- cubic (zinc-blende) ZnS(110) with H2S adsorbed two-thirds molecularly and one-third dissociatively as SH and H, at one molecule per surface Zn site, band of the S-H stretch of hydrogen-bonded SH2 bonded to Zn (one mode per cell) at the reacting site before the step S-H* + SiMe3(NMe2) → S-SiMe3* + HNMe2, 1.2 nm² cell: r2SCAN+rVV10 average bond length for the stretching mode 1.375 Å, Cartesian IFC between the bonded atoms in the bond direction 18.5 eV/Å², H···S hydrogen bond distance 2.25 Å
- SiO2(101) (α-cristobalite, 4.9 single silanols/nm²), band of the O-H stretch of OH bonded to Si (the lower in wavenumber of 2 such; 2 modes per cell) at the reacting site after the step O-HfCl3* + Me2NNH2 → O-HfCl2(NHNMe2)* + HCl (earlier: HfCl4 binds at O-H and loses Cl as HCl), 1.6 nm² cell: r2SCAN+rVV10 (remark: the product may have lower forms) average bond length for the stretching mode 0.962 Å, Cartesian IFC between the bonded atoms in the bond direction 49.6 eV/Å²
- β-Si3N4(0001) with 6.0 NH2 and 6.0 NH per nm², band of the Si-N stretch of NH2 bonded to Hf and Si (one mode per cell) at the reacting site after the step N-Hf(NH2)(NEtMe)2* + NH3 → N-Hf(NH2)2(NEtMe)* + HNEtMe (earlier: Hf(NEtMe)4 binds at N-H and loses NEtMe as HNEtMe, then NH3 replaces the grafted group's NEtMe with NH2, releasing HNEtMe), 1.5 nm² cell: DFT-PBEsol (remark: the product may have lower forms) average bond length for the stretching mode 1.766 Å
- fluorinated wurtzite ZnO(0001), with 5.6 bridging F per nm², band of the symmetric Zn-F stretch of F bonded to three Zn (6 modes per cell), 1.1 nm² cell: rev-vdW-DF2 (remark: the slab has an unscreened polarization field) average bond length for the stretching mode 2.122 Å
- hydroxylated monoclinic HfO2(-111) with terminal and bridging OH densities of 2.3 and 2.3 nm⁻² respectively, band of the Hf-O stretch of O bonded to Hf and Si (mixed with the antisymmetric Hf-O stretch of O bonded to three Hf and Si; one mode per cell) at the reacting site after the step O-H* + SiCl4 → O-SiCl3* + HCl, 1.3 nm² cell: rev-vdW-DF2 (remark: the product may have lower forms) average bond length for the stretching mode 2.068 Å
- adsorbate-free α-Al2O3(0001), band of the Hf-O stretch of O bonded to Al and Hf (mixed with the antisymmetric Al-O stretch of O bonded to three Al and Hf; Al-O stretch of O bonded to three Al and Hf; one mode per cell) at the reacting site after the step HfCl3* → HfCl2* + Cl* (earlier: HfCl4 dissociates at its bond to Cl), 1.4 nm² cell: r2SCAN+rVV10 (remark: other bonds also changed, which the equation doesn't show; the product may have lower forms) average bond length for the stretching mode 1.916 Å, Cartesian IFC between the bonded atoms in the bond direction 22.1 eV/Å²
- clean Mo(110), band of the symmetric Mo-C stretch of C bonded to three Mo, O and Ru (mixed with the antisymmetric Ru-C stretch of C bonded to three Mo, O and Ru; the lower in wavenumber of 2 such; one mode per cell) at the reacting site after the step Ru(dmbd)(CO)3 → Ru(dmbd)(CO)2* + CO* (dmbd = 2,3-dimethylbutadiene), 1.1 nm² cell: DFT-PBEsol (remark: the product may have lower forms) average bond length for the stretching mode 2.199 Å
- bare Al(111), band of the Al-Cl stretch of Cl bonded to Al (one mode per cell) at the reacting site before the step MoCl4* → MoCl3* + Cl* (earlier: MoCl5 dissociates at its bond to Cl), 1.1 nm² cell: DFT-PBEsol average bond length for the stretching mode 2.177 Å